Computed values

Task: estimate the r²SCAN result for BaO$_{6}$Os$_{2}$ [P$\bar{3}$1m].
Answer: elastic constant C$_{33}$ 89.02 GPa, elastic constant C$_{44}$ 32.93 GPa, Poisson's ratio (Hill) 0.365, polycrystalline P-wave velocity 4.302 km/s, polycrystalline shear wave velocity 1.986 km/s and elastic Debye temperature θ$_{D}$ 268.8 K